Calculated properties

Ag2In2SeTe3 (space group C2, #5), Te-site Bi (Bi_Te) (site 1 of 2), 1-in-12 replacement
functional: LDA
net spin magnetic moment per cell: 0.965 μB
maximum spin magnetic moment on a single atom: 0.473 μB

HP2-SiS2, Si-site Re (Re_Si) (site 3 of 3), 1-in-12 replacement
functional: N12
net spin magnetic moment per cell: 1.001 μB
maximum spin magnetic moment on a single atom: 0.562 μB

Ta2VMo3 (space group P4/mmm), (101) surface, 6.0 Å film
functional: GGA-PBEsol
work function: 3.88 eV

B11 TiAg (space group P4/nmm), (101) surface, 5.4 Å film
functional: rMS-RPBEl
work function: 3.71 eV

Ca2Au6Sb (space group P-3m1, #164), (10-10) slab, slab thickness = 5.5 Å
functional: r²SCAN+rVV10
remark: doubtful: it includes the strain energy of another functional's geometry
E_surf: 1.01 J/m^2

H2MnP2O7 (space group C2/c, #15), P-site Ge (Ge_P), 1-in-8 replacement
functional: HSE06
remark: doubtful: it includes the strain energy of another functional's geometry
substitutional energy: 3.42 eV

Nb3Ge2 (space group P4/mbm, #127), (100) slab, slab thickness = 10.2 Å
functional: GGA-PBEsol
E_surf: 2.35 J/m^2

MnFe3Co (space group Imm2, #44), (100) slab, slab thickness = 3.6 Å
functional: HSE06
remark: doubtful
work function: 3.70 eV